YB (space group #166)
functional: r2SCAN+rVV10
mean atomic volume: 17.1 Å³/atom

InAlO3 (space group P63/mmc)
functional: Slack's formula on r2SCAN's elastic constants
lattice thermal conductivity at 300 K from the Slack model: 14.57 W/(m·K)

Bi5Ga2O12 (space group #12)
functional: DFT (r2SCAN)
remark: the magnetic order is undecided
largest site-resolved magnetic moment: 0.09 μB
magnetisation μ0M: 0.04 T
absolute DOS spin polarization at EF: 70 %
energy of the lowest non-ferromagnetic order relative to the ferromagnetic state: 1 meV per magnetic atom

hexagonal Ti5Si3
functional: time-dependent LDA
energy of the dominant peak in the electron energy-loss spectrum from time-dependent DFT: 18.6 eV

Sc3InS6 (space group #15), temperature: 900, bands: hse06, carriers: holes, doping: 19
functional: perturbation theory (r2SCAN)
ε_inf specified in the AMSET settings: 7.0

Zr23S32 (space group P1)
functional: DFT (r2SCAN)
formation energy per atom: -1.81 eV atom⁻¹

Li4YP2 (space group R-3m)
functional: r2SCAN+D4
calculated energy gap: 0.00 eV

YSc2N3 (space group #164)
functional: DFT (r2SCAN)
incompressibility: 195 GPa

ceria (CeO2) (space group Fm-3m), (331) surface
functional: DFT (r2SCAN)
surface formation energy: 1.09 J m-2
expt.: CeO2 (Fm-3m): mean surface energy = 1.16 J/m² (surface enthalpy, anhydrous surface, averaged over facets, calorimetry on nanoparticles)

Y3ZnN (space group Pnma)
functional: DFT (r2SCAN)
mass density: 5.41 g/cm^3
E_hull (compound itself excluded from the hull): -30 meV atom⁻¹
E_coh: 4.70 eV atom⁻¹
density of states at the Fermi level: 0.10 per eV per atom

X2-Sc2SiO5
functional: harmonic phonons in HSE06 (as a correction to r2SCAN's)
HSE06-calculated single-axis √⟨u²⟩ of O at T = 298 K: 0.082 Å
HSE06 oxygen phonon band center: 481 cm^-1

Ba6O5 (space group #12)
functional: DFT (r2SCAN)
incompressibility: 52 GPa

Sc4AsSe3 (space group I4/mmm)
functional: linear response in r2SCAN
λep: 0.38

KCdSb (space group P4/nmm)
functional: r2SCAN with spin-orbit coupling
E_inv (r2SCAN, negative for inverted bands): 0.26 eV

NdP3O9 (space group #20)
functional: DFT (r2SCAN)
formation energy per atom: -2.71 eV atom⁻¹

SrO3 (space group #41)
functional: r2SCANh
net magnetic moment μ: 0.00 μB per atom

Ba3TaO6 (space group #12)
functional: Meep, on r2SCAN
extinction ratio of the wire grid at 365 nm: 0.1 dB
365 nm transmittance as a wire-grid polarizer: 96 %

pyrochlore Sm2Ti2O7
functional: DFT-PBEsol
mass density: 6.39 g/cm^3
E_hull (compound itself excluded from the hull): 33 meV atom⁻¹

CaP (space group #189)
functional: DFT (r2SCAN)
lattice thermal conductivity κa at 300 K from r2SCAN BTE calculations: 8.36 W/(m·K)
b-axis κl at T = 300 K obtained by solving the BTE with the r²SCAN functional: 8.36 W/(m·K)
phonon thermal conductivity along the c axis at 300 K from r2SCAN Boltzmann transport calculations: 8.97 W/(m·K)
phonon MFP at 50% of cumulative κL at 300 K from the Boltzmann transport equation with r2SCAN: 27.6 nm
direction-averaged phonon thermal conductivity of the isotopically pure crystal at 300 K from the Boltzmann transport equation with r2SCAN: 8.73 W/(m·K)
4ph scattering rate Γ_4ph normalised by the total rate for heat-carrying modes at 300 K (BTE with r2SCAN force constants): 6.8 %

Cu2MgSiTe4 (space group #121), gap: HSE06
functional: MPB, on r2SCAN with the gap of HSE06
min. wavelength for anomalous dispersion (negative β2) in a waveguide: 972 nm

monoclinic SrBiO3
functional: derived from AMSET without the carriers' screening of phonons (r2SCAN's bands fitted to HSE06's, with spin-orbit coupling), and from the phonons' Boltzmann equation (r2SCAN)
peak p-type ZT at 600 K with the lattice thermal conductivity scaled from 300 K: 0.4

ordered GdI0.5Cl2.5 (space group #38), temperature: 300
functional: HSE06+D3
HSE06-BTE ratio of four-phonon to total scattering for heat-conducting modes at T = 300 K: 6.9 %
phonon MFP at 50% of cumulative κL at 300 K from the HSE06 Boltzmann transport equation: 18.8 nm

Sc2GeTe4 (space group #12)
functional: Boltzmann equation in r2SCAN+rVV10
r2SCAN BTE coherent share of κ_lat at 300 K: 14.00 %
highest-to-lowest directional ratio of lattice thermal conductivity κl at 300 K obtained by solving the BTE with r2SCAN force constants: 1.30
lattice contribution to the thermal conductivity along the least conducting axis at 300 K, calculated by solving the BTE with the r²SCAN functional: 1.05 W/(m·K)
r2SCAN Boltzmann-equation mean phonon linewidth relative to frequency at 300 K: 4.20 %
directionally averaged lattice thermal conductivity κL at 300 K from the r2SCAN phonon BTE: 1.17 W/(m·K)

Mg4MnB10 (space group #191)
functional: DFT (r2SCAN)
modulus of rigidity: 128 GPa
E: 304 GPa